We ran r2SCAN on Sn4YLa3O14 (No. 166) (temperature: 300) and found that its largest principal value of the r2SCAN BTE lattice thermal conductivity tensor at 300 K is 1.96 W/m-K, its Tr(κ_L)/3 of the isotopically pure material at 300 K (BTE, r2SCAN functional) is 1.95 W/m-K, its r2SCAN BTE 4ph share of heat-carrying phonon scattering at T = 300 K is 22.0 %, its phonon mean free path at 50% cumulative lattice thermal conductivity at 300 K (BTE, r2SCAN) is 5.9 nm, its r2SCAN phonon thermal conductivity in the a direction at 300 K from Boltzmann transport theory is 1.96 W/m-K and its lattice contribution to the thermal conductivity along b at 300 K (Boltzmann transport, r2SCAN meta-GGA) is 1.96 W/m-K.